Calculated properties

compound & space group & theory & shear modulus [GPa] & Young's modulus [GPa] & Poisson ratio & density [g/cm³] & hydrostatic bulk modulus [GPa] & universal anisotropy index \\
\hline
BaSrPdO3 & Imm2 & r2SCAN & 52.7 & 135 & 0.28 & 6.44 & 99.3 & 0.65 \\
YbCN3H3 & P63/m & r2SCAN & 23.5 & 59.1 & 0.26 & 4.74 & 40.8 & 1.9 \\
InGeMoO6 & No. 102 & r2SCAN+U & 107 & 278 & 0.30 & 6.35 & 230 & 0.96 \\
ScGaTeO6 & No. 163 & r2SCAN & 94.2 & 240 & 0.28 & 5.59 & 173 & 0.24 \\
Y3GaTe6 & No. 36 & r2SCAN+rVV10 & 22.2 & 57.2 & 0.29 & 5.70 & 45.2 & 0.42 \\
Ca2Au4Zn3Al & No. 115 & r2SCAN & 9.9 & 28.5 & 0.44 & 9.01 & 72.2 & 3.8 \\
CaFeOS & No. 186 & r2SCAN & 32.2 & 84.8 & 0.32 & 3.51 & 76.9 & 0.10 \\
BaAg2SiSe3S & No. 1 & r2SCAN+rVV10 & 17.7 & 46.8 & 0.32 & 5.40 & 40.8 & 0.70 \\